DFT results

Formula & Space group & System & Theory & Electron affinity [eV] \\
\hline
MnBaSbF & #129 & (102) slab, MnF-terminated, with Sb beneath, from the bulk band edges & r2SCAN+rVV10 & 2.59 \\